Simulation summary

When Li2TiF6 (lithium hexafluorotitanate) (P-31m, #162) is calculated with PET-MAD-S 1.6+D3(BJ) (machine-learned potential) (remark: without LO-TO splitting), the ω_max(Γ) is 596 cm-1.
When KPF6 (phase not stated) is measured, the formation enthalpy is -2350.6 kJ/mol. When KPF6 (potassium hexafluorophosphate) (R-3, #148) is calculated with SevenNet-0 (machine-learned potential), the heat of formation is -2.74 eV atom⁻¹.